compound; symmetry; system; functional; remark; result
monoclinic C8H12Li2N2O13(010) surface; #11; outermost layer 2 H, subsurface C2HO2, from the bulk band edges; r2SCAN+rVV10; -; electron affinity χ 5.5 eV
Nb4RhIr3; Pmmm; (112) surface, ending in Nb4RhIr3 over Nb4RhIr3; r2SCAN; -; half the trace of the surface stress tensor (tensile positive) 3.4 N/m
monoclinic Ca3Cu4Al2(010) surface; #12; outermost layer Ca3Cu4Al2, subsurface Ca3Cu4Al2; r2SCAN; -; E_surf 1.2 J m⁻²
InNbO4; C2/m; Mg on In's site; HSE06; -; "(-/+) CTL above the VBM 1.00 eV; (-/+) CTL below the CBM 4.06 eV"
tetragonal LaAu2Si2(001) surface; #139; outermost layer a half layer of Au, subsurface Si; r2SCAN; -; shift of the outer Au atoms toward the vacuum, relative to the slab midplane -0.47 Å
orthorhombic CaCuRhO4(101) surface; #74; outermost layer a half layer of Cu, subsurface Ca; r2SCAN; -; electron work function 3.0 eV
monoclinic Cu2SiS3; #9; point defect N_S, 4a site, fractional coordinates 0.39, 0.08, 0.14, growth limit where the defect forms most readily; r2SCAN with HSE06 band edges; -; defect formation enthalpy with the Fermi energy at midgap 1.29 eV
tetragonal KNaNdTaO5; #129; point defect V_O, Wyckoff 8j, (x, y, z) = (0.02, 0.02, 0.67), defect E_f minimized over growth conditions; r2SCAN with HSE06 band edges; further charges may be stable; "ΔE_f(q = +2) with the Fermi energy at the VBM -6.17 eV; ΔE_f(q = +1) with the Fermi energy at the VBM -2.56 eV; ΔE_f(q = 0) with the Fermi energy at the VBM 1.24 eV"
β-V4As3(10-1) surface; -; outermost layer As, subsurface V and VAs; r2SCAN; -; V magnetic moment (topmost sites, within atomic spheres) 1.88 μB
monoclinic potassium germyl; #11; small hole polaron; r2SCAN; -; "E_trap 0.57 eV; trap level above the valence band edge 1.80 eV; structural distortion energy ΔE_dist 1.23 eV; hopping barrier 0.19 eV"
M'-yttrium tantalate(11-1) surface; #13; outermost layer O, subsurface 2 O, from the bulk band edges; HSE06; -; ionisation energy 8.3 eV
YAl3N4; Cm, #8; manganese-on-yttrium substitution; HSE06; -; luminescence band width at room temperature for capture of a hole by the defect with charge -1 0.60 eV
BiIn2GaS6; P21/m; F on S's site, site 2e at 0.46 0.25 0.73; r2SCAN+rVV10 with HSE06 band edges; further charges may be stable; "(-/+) CTL above the VBM 2.45 eV; (-/+) CTL below the CBM 0.27 eV"
monoclinic ordered ZnGeAs1.5P0.5; #5; substitutional vanadium impurity at the Zn site; r2SCAN with HSE06 band edges; -; "number of singly occupied orbitals in the +1 charge state 2; number of singly occupied orbitals in the 0 charge state 3"
tetragonal CaCu2O4; #88; point defect Li_Ca, atomic chemical potentials pinned by the products of host decomposition; r2SCAN with HSE06 band edges; -; defect formation enthalpy with the Fermi energy at midgap 2.62 eV
alpha-beryllia; -; H_i–V_O center; HSE06; "some electrons of v_O(-4) may be the host's own; v_O(-4) has rearranged away from the named sites; v_O(-4) may not be converged; the host may rearrange around v_O(-4)"; association energy for Fermi energy at the conduction band edge (positive = bound) -0.73 eV